[r2SCAN+U] monoclinic LiFeSi2O6 [P21, monoclinic]: net moment = 0.0 μB/atom
[HSE] HgInF5 [Pmmm]: net moment = 0.0 μB/atom
[r2SCAN+U] cubic SrVO3: net moment = 0.2 μB/atom
[r²SCAN] orthorhombic MgCuSn [Pnma, orthorhombic]: net moment = 0.0 μB/atom